Simulation summary

Calculations on chalcopyrite BeGeAs2 with r2SCAN + SOC (remark: The undoped crystal's own electrons and holes change the coefficient by 10 μV/K or more up to 10¹⁸ per cm³ at 900 K, and the second set's often at heavier doping and lower temperature too. Those values hang on the gap, and on giving electrons and holes the same relaxation time. r2SCAN usually makes a gap too narrow. HSE06 gives these bands a gap of 1.19 eV) yield an intrinsic a-axis conductivity normalised by the relaxation time τ at 600 K of 0.0018 ×10¹⁸ per Ω m s, an intrinsic a-axis conductivity normalised by the relaxation time τ at 900 K of 0.051 ×10¹⁸ per Ω m s, an intrinsic electrical conductivity in the c direction divided by the relaxation time at 600 K of 0.0012 ×10¹⁸ per Ω m s and an intrinsic electrical conductivity in the c direction divided by the relaxation time at 900 K of 0.037 ×10¹⁸ per Ω m s. Calculations on p-type carriers in chalcopyrite copper gallium ditelluride with HSE06 + SOC yield a S at carrier concentration 1e+18 cm⁻³ and T = 600 K of 524 uV/K, a S at carrier concentration 1e+19 cm⁻³ and T = 600 K of 328 uV/K, a S at carrier concentration 1e+20 cm⁻³ and T = 600 K of 154 uV/K and a S at carrier concentration 1e+21 cm⁻³ and T = 600 K of 56 uV/K. With r2SCAN+rVV10 and r2SCAN, we obtain for MgZnSe2 (R3m) a Fröhlich coupling constant α for electrons of 0.520, an electron-polaron binding energy E_b of 18 meV, a conduction-band polaron mass of 0.17 m_0, a hole Fröhlich parameter α_h of 1.16, a hole polaron binding energy of 41 meV and a polaron-renormalized hole effective mass of 0.94 m_0. With r2SCAN, we obtain for orthorhombic KSbF4 (Pmmn, orthorhombic) (remark: without LO-TO splitting) a maximum zone-center phonon frequency (no LO-TO splitting) of 560 cm^-1. With r2SCAN, we obtain for tetragonal tungsten silicide a mean linear thermal expansivity at 1000 K of 7.4 ppm/K and a mean linear thermal expansivity at 1300 K of 7.5 ppm/K. With r2SCAN, we obtain for tetragonal Mg2ZnWN4 (I-42m, tetragonal) a Fröhlich coupling constant α for electrons of 1.05, an electron-polaron binding energy E_b of 81 meV, a conduction-band polaron mass of 0.68 m_0 and an average ħω_LO of 75 meV. With r2SCAN, we obtain for orthorhombic ordered Hg0.25Zn0.75Se (Pmn21, orthorhombic) a square root of the 1D mean-square displacement of Zn at 0 K of 4.9 pm, a square root of the 1D mean-square displacement of Zn at 300 K of 12.0 pm, a square root of the 1D mean-square displacement of Se at 0 K of 4.3 pm, a square root of the 1D mean-square displacement of Se at 300 K of 10.5 pm, a square root of the 1D mean-square displacement of Hg at 0 K of 4.4 pm and a square root of the 1D mean-square displacement of Hg at 300 K of 15.0 pm. Calculations on La2GeO4(CO3) (P-1) (at 600 K) with r2SCAN yield a median mean free path Λ of thermal energy carriers of 5.8 nm, a median group speed of heat-conducting phonon modes of 2.4 km/s and a median lifetime of heat-carrying phonons of 2.2 ps. With r2SCAN, we obtain for Ba2TiO4 (I4/mmm) (remark: has imaginary modes) a softest phonon mode frequency (negative if unstable) of -126 cm^-1, a maximum phonon wavenumber of 724 cm^-1 and a maximum ω_LO(Γ) of 624 cm^-1. With r2SCAN, we obtain for K5ThF9 (Cmc21) a single-crystal elastic constant C44 of 14.0 GPa, a single-crystal elastic constant C55 of 14.8 GPa and a single-crystal elastic constant C66 of 19.7 GPa. With r2SCAN+U, we obtain for rhombohedral Co5RhO8 (R-3m, rhombohedral) (600 K) a phonon frequency below which 50% of the heat is carried of 95 cm^-1 and a phonon frequency below which 90% of the heat is carried of 251 cm^-1. With r2SCAN+U, we obtain for triclinic AgCrOF4 (P-1, triclinic) (remark: without LO-TO splitting) a maximum zone-center phonon frequency (no LO-TO splitting) of 528 cm^-1. With r2SCAN, we obtain for hexagonal Ag5Mg3F12 (P-62m, hexagonal) an average phonon frequency of the Ag atoms of 83 cm^-1, an average phonon frequency of the Mg atoms of 334 cm^-1 and an average phonon frequency of the F atoms of 255 cm^-1. With r2SCAN+U, we obtain for TmCrTeO6 (P-31c) (at 600 K) a phonon frequency below which 50% of the heat is carried of 70 cm^-1 and a phonon frequency below which 90% of the heat is carried of 249 cm^-1. With r2SCAN + SOC, we obtain for p-type carriers in alpha-dimagnesium tricarbide a S at carrier concentration 1e+18 cm⁻³ and T = 600 K of 700 uV/K, a S at carrier concentration 1e+19 cm⁻³ and T = 600 K of 502 uV/K, a S at carrier concentration 1e+20 cm⁻³ and T = 600 K of 306 uV/K and a S at carrier concentration 1e+21 cm⁻³ and T = 600 K of 132 uV/K. Calculations on ScAs3O9 (Cc) with r2SCAN (remark: signs depend on the cell's orientation) yield an electro-optic coefficient r51 of -0.41 pm/V, an electro-optic coefficient r31 of -0.23 pm/V, an electro-optic coefficient r53 of -0.22 pm/V and an electro-optic coefficient r62 of -0.22 pm/V.